First-principles data

formula; functional; shortest F-Hf distance (adsorbate F, surface Hf) [angstrom]; intra-adsorbate F–H bond length [angstrom]
HF adsorbed on the Si-terminated HfSi(210) surface (b < c < a); rev-vdW-DF2; 2.32; 1.00